* RbRhS2 (R3m): DFT (PBEsol) Debye characteristic temperature from elastic data 325.3 K